{"formula": "CuAu-ordered GaAlAs2", "case": "Ge substitutional on As (GeAs), site fraction 1/16", "xc": "DFT-LDA", "theoretical widest gap in the density of states around EF [eV]": 0.850, "theoretical energy gap between occupied and unoccupied states [eV]": 0.000}
{"formula": "fluorite-type Al2Cu(110) slab", "case": "film 16.4 angstroms in thickness", "xc": "DFT (PBE)", "specific surface energy [J/m2]": 1.26}
{"formula": "Ge3Si3N8", "sg": "P-6", "case": "neutral N-site vacancy (VN) (next to 2 Ge and 1 Si), 28-atom host supercell, chemical potentials taken from the elemental phases", "xc": "DFT-LDA", "remark": "doubtful: it includes the strain energy of another functional's geometry", "energy of formation [eV]": 3.60}
{"formula": "scandium indium nitride (Sc4In3N7)", "sg": "C2/m", "case": "Pb substitutional on In (PbIn) (site 1 of 2), 8.33% Pb-doped", "xc": "r2SCAN meta-GGA", "cell spin magnetic moment [Bohr magnetons]": 1, "largest atomic spin magnetic moment [Bohr magnetons]": 0.149}
{"formula": "YRe2SiC", "sg": "Cmcm", "xc": "DFT (PBEsol)", "near-Fermi-level density of states (DOS, window half-width ≈ 0.4 eV) [states/eV per atom]": 0.483}
{"formula": "GeSi5N8", "sg": "I-4", "case": "neutral N self-interstitial (N_i), 28-atom host supercell, chemical potentials taken from the elemental phases", "xc": "PBE+D3", "remark": "doubtful: it includes the strain energy of another functional's geometry", "energy of formation [eV]": 4.20}
{"formula": "yttrium gallium scandium nitride (Y2GaSc9N12)", "sg": "C2/m", "xc": "DFT (PBE)", "remark": "doubtful: the gap is so narrow that the bands may be inverted", "orientationally averaged effective hole mass (harmonic average) [m_0]": 0.352}
{"formula": "Ni2Ge (dinickel germanide)", "sg": "P6_3/mmc", "case": "(10-10) face, film 10.3 angstroms in thickness", "xc": "DFT-LDA", "remark": "doubtful: it includes the strain energy of another functional's geometry", "specific surface energy [J/m2]": 2.15}
{"formula": "ε-iron monosilicide", "case": "neutral H in an interstitial position (H_i), 32-atom supercell", "xc": "DFT (PBE)", "maximum host-atom displacement Δr_max [Å]": 0.083}
{"formula": "Al2GeSiO7", "sg": "Cm", "case": "(010) surface, 3.9 Å film", "xc": "r2SCAN+D3(BJ)-ATM", "remark": "doubtful: the cell's symmetry or starting geometry may have kept it from a lower structure", "theoretical direct band gap [eV]": 1.877}
{"formula": "zincblende gallium(III) antimonide", "sg": "F-43m", "xc": "HSE03", "theoretical energy band gap [eV]": 0.70, "measured": "band gap 0.7 eV (ZnS type, 298 K)"}
{"formula": "magnesium cadmium zinc sulfide (MgCd2ZnS4)", "sg": "P3m1", "xc": "MACE-MPA-0 (machine-learned potential)", "isotropic shear modulus μ (Hill approximation) [GPa]": 17.84, "VRH Young's modulus [GPa]": 48.26, "stiffness matrix element C11 [GPa]": 78.64, "stiffness matrix element C12 [GPa]": 44.88, "stiffness matrix element C13 [GPa]": 36.71, "stiffness matrix element C33 [GPa]": 98.12}
{"formula": "OsSbSe", "sg": "P2_1/c", "xc": "DFT (PBEsol)", "volume [Å³/atom]": 19.8}
{"formula": "potassium zinc phosphide (K4ZnP2)", "sg": "R-3m", "case": "neutral K-site vacancy (VK) (10-fold site), 28-atom host supercell, chemical potentials taken from the elemental phases", "xc": "MACE-MPA-0 (machine-learned potential)", "energy of formation [eV]": 0.89}
{"formula": "SnGeSe4", "sg": "C2/m", "xc": "PET-OMAD-S+D3(BJ) (machine-learned potential)", "isotropic shear modulus μ (Hill approximation) [GPa]": 17.26, "VRH Young's modulus [GPa]": 46.25, "Hill-averaged Poisson ratio": 0.340}
{"formula": "CoCu2 intermetallic", "sg": "I4/mmm", "xc": "MACE-MPA-0 (machine-learned potential)", "K0 [GPa]": 147}
{"formula": "PtSeTe(11-20) slab", "sg": "P3m1", "case": "film 3.9 angstroms in thickness", "xc": "DFT (PBEsol)", "remark": "doubtful: it includes the strain energy of another functional's geometry", "specific surface energy [J/m2]": 0.61}
{"formula": "NaLiNb2O6", "sg": "R3", "case": "neutral O vacancy (3-fold site), 40-atom cell", "xc": "DFT (PBEsol)", "mean outward displacement of first-shell atoms from the defect site [Å]": 0.106, "maximum host-atom displacement Δr_max [Å]": 0.199}
{"formula": "lutetium scandium aluminum oxide (Lu2ScAlO6)", "sg": "R3", "xc": "DFT (PBEsol)", "volume [Å³/atom]": 11.6}
{"formula": "ZrMoTeO8", "sg": "P3m1", "xc": "PBE+D3(BJ)", "remark": "doubtful: the cell and its end members may not have kept one structure", "formation energy referenced to the P-3m1 phases of ZrMo2O8 and ZrTe2O8 [meV atom⁻¹]": 1.598}
{"formula": "GaAlNP", "sg": "P3m1", "case": "neutral Al-site vacancy (VAl) (next to 3 N), 36-atom supercell", "xc": "DFT (PBE)", "remark": "doubtful: the moment doesn't fit the electron count, so bands are partly filled on this k-mesh", "cell spin magnetic moment [Bohr magnetons]": 0.750, "largest atomic spin magnetic moment [Bohr magnetons]": 0.151}
{"formula": "GeSi5C6", "sg": "P3m1", "xc": "DFT (PBE)", "theoretical widest gap in the density of states around EF [eV]": 1.683, "theoretical energy gap between occupied and unoccupied states [eV]": 1.683}
{"formula": "indium sodium oxide (InNa3O2)", "sg": "Pmmm", "case": "Pb substitutional on In (PbIn), site fraction 1/4", "xc": "SCAN", "near-Fermi-level density of states (DOS, window half-width ≈ 0.4 eV) [states/eV per atom]": 0.229}
{"formula": "Sb4Se3Te3", "sg": "Pm", "case": "two-dimensional crystal, 1L", "xc": "SevenNet-0+D3(BJ) (machine-learned potential)", "ΔHf [eV/atom]": -0.12}